DFT results

| crystal | system | method | remark | result |
|---|---|---|---|---|
| AlMe2(OiPr) adsorbed on hydroxylated rutile SnO2(110), with 4.7 terminal OH and 4.7 bridging OH per nm² | coverage 0.78 per nm², reacted: AlC5H14O (with H from the surface, on O) | r2SCAN+rVV10 | - | net atomic (Bader) charge on the original adsorbate atoms 0.18 e; vacuum energy level shift on adsorption -0.47 eV |
| H2S adsorbed on a bare GaN(10-10) slab | coverage 1.01 per nm², reacted: split into SH (on Ga) and H (on N), 1 S-H bond opened | r2SCAN+rVV10 | - | net atomic (Bader) charge on the original adsorbate atoms -0.15 e; vacuum energy level shift on adsorption 0.20 eV |
| Si2H6 adsorbed on bare Rh(111) | coverage 1.01 per nm², reacted: split into Si2H2 (on Rh) and 4 × H (on Rh), 4 Si-H bonds opened | r2SCAN+rVV10 | some Bader basins are ill defined | net atomic (Bader) charge on the original adsorbate atoms 1.50 e |
| SiCl2 adsorbed on bare α-Al2O3(0001) | coverage 0.73 per nm², reacted: split into Si (on O) and 2 × Cl (on Al), 2 Si-Cl bonds opened | r2SCAN+rVV10 | - | net atomic (Bader) charge on the original adsorbate atoms 0.03 e; vacuum energy level shift on adsorption 1.55 eV |
| H2O2 adsorbed on the clean Ti(0001) surface | coverage 0.84 per nm², reacted: split into 2 × OH (on Ti), 1 O-O bond opened | r2SCAN+rVV10 | the slab's magnetism is unchecked; the slab's magnetism is probably much exaggerated; some Bader basins are ill defined | net atomic (Bader) charge on the original adsorbate atoms -1.52 e |
| InCl3 adsorbed on the clean Ru(0001) surface | coverage 0.99 per nm², reacted: split into InCl (on Ru) and 2 × Cl (on Ru), 2 In-Cl bonds opened | r2SCAN+rVV10 | - | net atomic (Bader) charge on the original adsorbate atoms -0.71 e; adsorbate-induced work-function shift, Δφ 0.37 eV |
| SOCl2 adsorbed on the clean W(110) surface | coverage 0.88 per nm², reacted: split into S (on W), O (on W) and 2 × Cl (on W), 1 S-O and 2 S-Cl bonds opened | r2SCAN+rVV10 | - | net atomic (Bader) charge on the original adsorbate atoms -3.34 e; adsorbate-induced work-function shift, Δφ -0.27 eV |
| SiH4 adsorbed on the clean Ir(111) surface | coverage 0.98 per nm², reacted: split into SiH (on Ir) and 3 × H (on Ir), 3 Si-H bonds opened | r2SCAN+rVV10 | - | net atomic (Bader) charge on the original adsorbate atoms 1.27 e; adsorbate-induced work-function shift, Δφ -0.62 eV |